reaction Rh(acac)3(g) + 7/2 CH3CH(CH3)OH(g) → Rh(s) + Hacac(g) + 7/2 CH3C(CH3)O(g) + 4 CH3CHO(g) + C2H4(g), Hacac: acetylacetone (enol), acac: acetylacetonate
functional: RPBE//rev-vdW-DF2
remark: this method missed its lab check, putting depositions too far uphill
electronic contribution to the reaction energy: 1.77 eV
reaction free energy at 200 °C with each gas at 1 bar: -3.42 eV
reaction free energy at 300 °C with each gas at 1 bar: -4.37 eV
reaction free energy at 400 °C with each gas at 1 bar: -5.30 eV

the reaction Ru(C6H6)(tmm)(g) + 2 N2H4(g) → Ru(s) + C6H6(g) + 4 HCN(g) + 5 H2(g), tmm: trimethylenemethane
functional: RPBE//rev-vdW-DF2
remark: this method missed its lab check, putting depositions too far uphill
electronic contribution to the reaction energy: 2.38 eV
reaction free energy at 200 °C with each gas at 1 bar: -3.61 eV
reaction free energy at 300 °C with each gas at 1 bar: -4.58 eV
reaction free energy at 400 °C with each gas at 1 bar: -5.57 eV

reaction Mo((CH3)3CN)2(N(CH3)2)2(g) + NH3(g) → Mo(s) + 5 HCN(g) + 7 CH4(g)
functional: r²SCAN+rVV10//rev-vdW-DF2
remark: this method missed its lab check, putting depositions too far uphill
electronic contribution to the reaction energy: 5.93 eV
reaction free energy at 200 °C with each gas at 1 bar: -2.04 eV
reaction free energy at 300 °C with each gas at 1 bar: -3.51 eV
reaction free energy at 400 °C with each gas at 1 bar: -4.96 eV

reaction IrF6(g) + 6 AlCl3(g) + 3 H2(g) → Ir(s) + 6 AlCl2F(g) + 6 HCl(g)
functional: optB88-vdW//rev-vdW-DF2
remark: this method missed its lab check, putting depositions too far uphill
electronic contribution to the reaction energy: -7.19 eV
reaction free energy at 200 °C with each gas at 1 bar: -8.99 eV
reaction free energy at 300 °C with each gas at 1 bar: -9.37 eV
reaction free energy at 400 °C with each gas at 1 bar: -9.75 eV